First-principles data

When TiHfCN in I-4m2 is calculated with r2SCAN, the phonon-limited basal-plane resistivity at room temperature is 17.67 μΩ-cm, the 300 K lattice-scattering resistivity along c is 28.60 μΩ-cm, the e-ph coupling constant is 0.478 and the 300 K electron mean free path is 6.139 nm.
When AgInSn in P42/mmc is calculated with optB86b-vdW, the formation energy per atom is 0.00 eV atom⁻¹.